Computed values

We ran DFT-PBE on a nanosheet of Ge4Te3S and found that its enthalpy of mixing from the two-dimensional end members GeS and GeTe of the same structure type is 14.79 meV atom⁻¹.